With r²SCAN, we obtain for O-site S (SO) in B4 ZnO (charge 0, C3v symmetry, local vibrational mode: the highest of 2, 2-fold degenerate, in a phonon gap) a kinetic energy distribution (KED) fraction for the S atom in the defect of 0.69, a mode KE fraction on one Zn at 2.24 Å from defect S (max. of 3 values) of 0.07, a 2nd highest kinetic energy distribution (KED) fraction among the 3 zinc atoms 2.24 Å from the defect's sulfur of 0.07 and a squared amplitude of the normalised mass-weighted eigenvector on a Zn atom 2.24 Å from the defect S, 3rd largest of 3 such values of 0.07.
Calculations on the Li–Sc complex (LiGa–ScGa) in wurtzite GaN (P6$_3$mc, hexagonal) (charge -2, Cs symmetry, local vibrational mode: the 3rd highest of 9, mostly of atoms other than the defect's Li) with r²SCAN (remark: may lie within the host's longitudinal optical band) yield a fraction of the mode's kinetic energy on an N atom 2.01 Å from the defect's Li (larger fraction of 2 such atoms) of 0.28, a fraction of the mode's kinetic energy on an N atom 2.01 Å from the defect's Li (smaller fraction of 2 such atoms) of 0.25, a fraction of the mode's kinetic energy on one N atom 2.03 Å from the defect Li atom of 0.13 and a fractional contribution to the mode kinetic energy from a Sc atom in the neighbourhood of the defect of 0.02.